DFT results

Ru$_{2}$CeP$_{2}$ (I4/mmm); r2SCAN+D3(BJ)-ATM; average DOS within approximately ±0.4 eV of the Fermi level 1.010 states/eV per atom
Ru$_{2}$La$_{2}$CGe$_{2}$ (C2/m), calcium-on-lanthanum substitution (Ca$_{\mathrm{La}}$), site fraction 1/8; r2SCAN meta-GGA; average DOS within approximately ±0.4 eV of the Fermi level 0.475 states/eV per atom
CuRu$_{3}$Y$_{2}$ (R-3m); DFT (PBEsol); average DOS within approximately ±0.4 eV of the Fermi level 0.959 states/eV per atom
Sn$_{4}$Ni$_{2}$Co (R-3m), aluminum-on-nickel substitution (Al$_{\mathrm{Ni}}$), 25% Al doping; HSE06 hybrid DFT; average DOS within approximately ±0.4 eV of the Fermi level 0.370 states/eV per atom
Ir$_{3}$Mo (P6$_{3}$/mmc), calcium-on-iridium substitution (Ca$_{\mathrm{Ir}}$), site fraction 1/18; HISS; average DOS within approximately ±0.4 eV of the Fermi level 0.470 states/eV per atom
Zn$_{3}$SrSb$_{3}$ (R-3), gallium-on-antimony substitution (Ga$_{\mathrm{Sb}}$), site fraction 1/12; DFT (PBEsol); average DOS within approximately ±0.4 eV of the Fermi level 0.290 states/eV per atom
Ga6PSb5 (Pm); GAM; average DOS within approximately ±0.4 eV of the Fermi level 0.066 states/eV per atom
CuIr$_{3}$ (P4/mmm), neutral antisite copper on the iridium sublattice (Cu$_{\mathrm{Ir}}$) (next to 12 Ir), calculated in a cell of 32 atoms; mBEEF; average DOS within approximately ±0.4 eV of the Fermi level 0.866 states/eV per atom
Zn$_{3}$Zr$_{3}$N (Fd-3m), hafnium-on-zirconium substitution (Hf$_{\mathrm{Zr}}$), site fraction 1/12; HSE06 hybrid DFT; average DOS within approximately ±0.4 eV of the Fermi level 0.530 states/eV per atom
Cu$_{4}$La$_{2}$P$_{3}$ (I-4m2); DFT (PBEsol); average DOS within approximately ±0.4 eV of the Fermi level 0.463 states/eV per atom
auricupride (Cu$_{3}$Au), indium-on-copper substitution (In$_{\mathrm{Cu}}$), 16.7% In doping; SG4; average DOS within approximately ±0.4 eV of the Fermi level 0.297 states/eV per atom
SnTi$_{2}$WS$_{8}$ (C2/m), neutral antisite tin on the titanium sublattice (Sn$_{\mathrm{Ti}}$), calculated in a cell of 36 atoms; DFT (PBEsol); average DOS within approximately ±0.4 eV of the Fermi level 0.353 states/eV per atom
Ir$_{2}$BaB$_{2}$ (I4/mmm), neutral interstitial carbon (C$_{\mathrm{i}}$), calculated in a cell of 25 atoms; DFT-LDA; average DOS within approximately ±0.4 eV of the Fermi level 0.326 states/eV per atom
Al$_{2}$CuPt$_{2}$FeTi$_{2}$ (P-4m2), neutral antisite titanium on the aluminum sublattice (Ti$_{\mathrm{Al}}$), calculated in a cell of 32 atoms; r2SCAN meta-GGA; average DOS within approximately ±0.4 eV of the Fermi level 0.493 states/eV per atom; spin polarization P close to the Fermi level 8.26 %; net spin magnetisation per cell 6.266 Bohr magnetons; largest on-site spin moment 2.156 Bohr magnetons
IrSb (P6$_{3}$/mmc), ruthenium-on-iridium substitution (Ru$_{\mathrm{Ir}}$), site fraction 1/24; r2SCAN+SOC; average DOS within approximately ±0.4 eV of the Fermi level 0.488 states/eV per atom
Nb3Au2 (I4/mmm), As substituting for Au, 1 in 10; HSEsol; average DOS within approximately ±0.4 eV of the Fermi level 0.438 states/eV per atom
Al$_{3}$Ru$_{8}$Ti$_{5}$ (P2/m), neutral titanium vacancy defect (v$_{\mathrm{Ti}}$) (next to 1 Al, 8 Ru and 5 Ti), calculated in a cell of 32 atoms; r2SCAN+rVV10; average DOS within approximately ±0.4 eV of the Fermi level 0.607 states/eV per atom
NbMoAs$_{3}$ (C2/m); BEEF-vdW; average DOS within approximately ±0.4 eV of the Fermi level 0.481 states/eV per atom
ordered W$_{1.5}$Mo$_{0.5}$C (P2/m), neutral carbon vacancy defect (v$_{\mathrm{C}}$) (site 3 of 4), calculated in a cell of 36 atoms; HSE06 hybrid DFT; average DOS within approximately ±0.4 eV of the Fermi level 0.398 states/eV per atom
Hf$_{4}$BaS$_{8}$ (R-3m), neutral sulfur vacancy defect (v$_{\mathrm{S}}$) (site 2 of 2), calculated in a cell of 26 atoms; r2SCAN+SOC; average DOS within approximately ±0.4 eV of the Fermi level 0.372 states/eV per atom
Ga$_{6}$Cd$_{3}$ZnLi$_{2}$Ba$_{3}$ (C2); HSE06 hybrid DFT; average DOS within approximately ±0.4 eV of the Fermi level 0.451 states/eV per atom
CuTaGe (Pnma), neutral germanium vacancy defect (v$_{\mathrm{Ge}}$), calculated in a cell of 24 atoms; DFT (PBEsol); average DOS within approximately ±0.4 eV of the Fermi level 0.376 states/eV per atom
Ga$_{3}$Rh$_{4}$Hf (P4/mmm); r2SCAN+SOC; average DOS within approximately ±0.4 eV of the Fermi level 0.346 states/eV per atom
AgAu$_{2}$PdBa$_{6}$ (R3), neutral antisite silver on the gold sublattice (Ag$_{\mathrm{Au}}$) (next to 6 Ba and 1 Pd), calculated in a cell of 30 atoms; r2SCAN meta-GGA; average DOS within approximately ±0.4 eV of the Fermi level 0.705 states/eV per atom
Al$_{3}$Pt$_{12}$Ta (P4/mmm); DFT (PBEsol); average DOS within approximately ±0.4 eV of the Fermi level 0.438 states/eV per atom
Pt$_{12}$Mg$_{3}$Ge (P4/mmm), neutral platinum vacancy defect (v$_{\mathrm{Pt}}$) (site 3 of 5), calculated in a cell of 32 atoms; HSE06 hybrid DFT; average DOS within approximately ±0.4 eV of the Fermi level 0.523 states/eV per atom
RhTi$_{2}$ (I4/mmm), tantalum-on-titanium substitution (Ta$_{\mathrm{Ti}}$), site fraction 1/18; HSEsol; average DOS within approximately ±0.4 eV of the Fermi level 0.328 states/eV per atom
AuNi5Te8 (I-4m2, #119), Zn_Ni defect (4-fold site), site fraction 1/10; HSE06 hybrid DFT; average DOS within approximately ±0.4 eV of the Fermi level 0.483 states/eV per atom
Ga$_{2}$Y$_{4}$O (I4/mmm); DFT-LDA; average DOS within approximately ±0.4 eV of the Fermi level 0.588 states/eV per atom
ordered Zr$_{0.5}$Ti$_{0.5}$N (P4mm), molybdenum-on-zirconium substitution (Mo$_{\mathrm{Zr}}$) (site 4 of 4), 25% Mo doping; rMS-RPBEl; average DOS within approximately ±0.4 eV of the Fermi level 0.478 states/eV per atom
CrMo$_{3}$ (Pm-3n), neutral molybdenum vacancy defect (v$_{\mathrm{Mo}}$), calculated in a cell of 32 atoms; r2SCAN-L; average DOS within approximately ±0.4 eV of the Fermi level 0.847 states/eV per atom
Ta$_{3}$Mg$_{5}$N$_{8}$ (R-3m); r2SCAN+D3(BJ)-ATM; average DOS within approximately ±0.4 eV of the Fermi level 0.152 states/eV per atom